Sn in place of Si at the interface of MoSi2(001) on Si(110) (1.59×10¹⁴ per cm²) was studied in r²SCAN (remark: an idealized interface; this method failed its lab check), where its electron barrier equals 0.47 eV and its hole barrier equals 0.31 eV.
GaAs(100) with a ZrGa<sub>2</sub> overlayer was studied in r²SCAN with HSE06 band edges (remark: this method failed its lab check), where its electron barrier equals 0.38 eV and its hole barrier equals 0.85 eV.
a film of CoB(001) [Pnma] on ZrSe<sub>2</sub>(0001) [P-3m1] was studied in r²SCAN+rVV10 with HSE06 band edges (remark: this method failed a lab check: a barrier's change between two metals on one substrate), where its electron barrier equals 0.16 eV and its hole barrier equals 0.68 eV.
Within r²SCAN with HSE06 band edges, Si(110) with a Hf<sub>2</sub>Si overlayer, with interfacial B (remark: this method failed its lab check) is found to have an electron barrier of 0.41 eV and a hole barrier of 0.71 eV.